Calculated properties

At the r²SCAN level, the (010) Ta2O5 surface in Pmmn, #59 (terminated by O over TaO, from the bulk band edges) shows a VBM depth below vacuum of 7.2 eV. According to r²SCAN, a dilute Si solute in Y2C3 in I-43d (remark: it replaces C) has a dissolution enthalpy under solute-saturated conditions of 2.07 eV, a volume difference relative to the pure host of 13.2 Å³ per solute atom and a vacancy–solute binding energy at the most strongly binding neighbor site of 2.57 eV. According to r²SCAN+rVV10 with HSE06 band edges, an In-on-Cd substitution in CdZnTe2 in R3m, #160 (remark: further charges may be stable) has a transition level (-/+) above E_v of 1.66 eV and a transition level (-/+) below E_c of 0.03 eV. At the HSE06 level, a N-on-O substitution in Sr2Al2O5 in Ima2, #46 (8c lattice site at (0.14, 0.05, 0.49) in reduced coordinates) shows a donor level (0/+) above E_v of 0.62 eV, a donor level (0/+) below E_c of 3.95 eV, an acceptor level (-/0) above E_v of 1.88 eV and an acceptor level (-/0) below E_c of 2.69 eV.